We ran AM05 on VSiC2 in P3m1, trigonal and found that its mean atomic volume is 11 A^3/atom.
We ran PBE0@PBE on ordered Ga0.5Al0.5N in P3m1, trigonal (P3m1 order with 33% unlike pairs) and found that its computed energy band gap is 4.5 eV.
When rutile GeO2 in P42/mnm, tetragonal (+4.5% shear strain between [110] and [001]) is calculated with rigid-ion Morse (force field), the strain-induced change in total energy is 10.08 meV atom⁻¹ and the shearing stress (τ) is 7.651 GPa.
When Sr3HfTi2O9 in P4/mmm, tetragonal (+1.6% biaxial strain in the (110) plane) is calculated with HSE, the computed energy band gap is 3.1 eV.
When Ba2Hf2P3I3 in P-6m2, hexagonal is calculated with GGA-PBE, the enthalpy of formation is -1.0 eV per atom.
We ran GGA-PBE on a sheet of WSSe and found that its enthalpy of formation is -0.5 eV per atom.
We ran GGA-PBE on Ba2ScTaO6 in Amm2, orthorhombic and found that its length of lattice vector a is 8.393 Å, its lattice constant b is 5.876 Å, its unit-cell edge length c is 5.888 Å, its density is 6.822 g/cm^3 and its mean nearest-neighbor separation is 2.167 Å.
We ran GGA-PBEsol on Ga3P2As in P3m1 and found that its mean atomic volume is 21 A^3/atom.
When Ba3HfZr2O9 in Cmmm, orthorhombic is calculated with GGA-PBEsol, the computed min. direct gap is 3.445 eV.
We ran GGA-PBE on PrCo2C2 in Fddd, orthorhombic and found that its length of lattice vector a is 5.889 Å, its lattice constant b is 8.905 Å and its unit-cell edge length c is 9.070 Å.
When ordered Hf0.5Ti0.5O2 in Pc, monoclinic (+2.4% uniaxial strain along [010]) is calculated with MACE-MPA-0 (machine-learned potential), the mean atomic volume is 11 A^3/atom.
We ran GGA-PBEsol on Al6MoO12 in R-3, rhombohedral (+1.12% shear strain between [11-20] and [1-100]) (remark: doubtful) and found that its effective mass of electrons is 6.12 m_e.
When CrMnSe2 in Imm2, orthorhombic (on the lattice of CrMnTe2) is calculated with DFT-LDA, the density of electronic states g(E) within roughly 0.2 eV on either side of the Fermi level is 0.643 states/eV per atom, the spin polarization near the Fermi level is 24.98 % and the largest atomic spin magnetic moment is 4.054 μB.
We ran CHGNet 0.3.0 (machine-learned potential) on ordered PdSi0.25Ge0.75 in P21/m, monoclinic (at 3 GPa) (remark: doubtful: it relaxed to a cell whose proportions differ from the given one's by over 8%) and found that its mean atomic volume is 16 A^3/atom.
We ran GGA-PBE on Pb2Si3CGe4 in R3m, rhombohedral and found that its enthalpy of formation is 0.5 eV per atom.
When rhombohedral LaGaO3 in R-3c (+1.5% biaxial strain in the (0001) plane) is calculated with PET-OMAD-S (machine-learned potential), the strain-induced change in total energy is 5.058 meV atom⁻¹ and the average in-plane stress (σxx + σyy)/2 (tensile > 0) is 3.906 GPa.